DFT results

NbVAsP in P2₁/m was studied in DFT (r2SCAN), where its largest atomic moment equals 1.35 μB, its magnetisation equals 0.00 T, its size of the spin polarisation at Fermi level equals 0.00 % and its lead of parallel spins over the best other order equals -126 meV per magnetic atom.